DFT results

compound  space group  system  method  result
LaFeGe  P4/nmm, No. 129  -  r2SCAN meta-GGA  mass per unit volume 7.175 g/cm³; mean nearest-neighbour distance 2.603 Å; unit cell dimension a 4.194 Å; c lattice constant 7.037 Å; average nearest-neighbor distance around Fe (CN = 4) 2.409 Å
HfTiV4Mo2N4  Pmn21, No. 31  2/2 superlattice  r2SCAN meta-GGA  mass per unit volume 8.114 g/cm³; mean nearest-neighbour distance 2.040 Å; unit cell dimension a 4.182 Å; lattice constant b 8.465 Å; c lattice constant 7.841 Å; average nearest-neighbor distance around Ti (CN = 3) 2.069 Å